DFT results

Na₂TaNbO₆ in Pmm2 / DFT-LDA / theoretical bandgap energy 1.9 eV
SnSi₁₁ in Cm, at 2 GPa / DFT (PBE) (remark: doubtful: the gap is so narrow that the bands may be crossed or inverted) / theoretical bandgap energy 0.0 eV
Hf2ZrMoO8 in Amm2 / r2SCANh / theoretical bandgap energy 2.7 eV
MgSnO₂ in P4mm / rev-vdW-DF2 / theoretical bandgap energy 1.6 eV
KCdSb in P4/nmm, -3% biaxial strain in the (001) plane, other dimensions held / DFT (PBEsol) / theoretical bandgap energy 0.0 eV
Nb₄Ge₃C in P4̄3m / revTPSS / theoretical bandgap energy 0.0 eV
H4ScNF4 in I4/mcm / GLLB-SC / theoretical bandgap energy 10.6 eV
NaCoO₂ in P3̄m1 / GW (G₀W₀@PBEsol) / theoretical bandgap energy 1.6 eV
TiO2 in P3221, -0.75% biaxial strain in the (0001) plane / DFT (PBEsol) / theoretical bandgap energy 3.4 eV; vs observed: unstrained TiO2 (phase not stated): band gap = 3.2 eV (pure)
rhombohedral LaAlO3 in R-3c, +0.75% uniaxial strain along [11-20] / PBE0 / theoretical bandgap energy 6.0 eV; vs observed: unstrained LaAlO3 (perovskite, R-3c): band gap = 5.6 eV
Zr2GeSiO8 in I-4, +3% biaxial strain in the (110) plane / DFT (PBEsol) / theoretical bandgap energy 3.7 eV
InScO₃ in P3m1, +2.4% biaxial strain in the (11-20) plane / GW (G₀W₀@PBE) / theoretical bandgap energy 3.1 eV
ordered Ta₀.₅Nb₀.₅N in Imm2, on the lattice of TaWN2 / r2SCAN meta-GGA / theoretical bandgap energy 0.0 eV
ordered MnS₀.₅Te₀.₅ in R3̄m, +2.4% uniaxial strain along [0001] / WC / theoretical bandgap energy 0.0 eV
Zr₄Fe₆AlSb in P3̄m1, no spin / DFT-LDA / theoretical bandgap energy 0.0 eV
In2PAs in P-4m2, +2% biaxial strain in the (100) plane / DFT (PBEsol) / theoretical bandgap energy 0.0 eV